First-principles data

Formula, Case, Functional, Remark, Result
fluorine substituting for oxygen in amorphous indium gallium zinc oxide (In:Ga:Zn = 3:2:1), "O site with d(O–Ga) = 1.97 Å and d(O–In) = 2.12, 2.19, 2.22 Å in the defect-free cell, ε_F at CBM, μ = ½E(F2) and ½E(O2)", DD-PBE0, a learned potential made the glass; not checked against measurements; one site in one model, formation energy of the defect in the +1 charge state -0.74 eV; formation energy of the defect in the -1 charge state 1.39 eV
Rh(111) with adsorbed Rh(CH2CHCH2)2, -, RPBE//rev-vdW-DF2, the same calculation in rev-vdW-DF2 missed its lab check, formation energy w.r.t. Rh(s) + CH4(g) + H2(g) 7.11 eV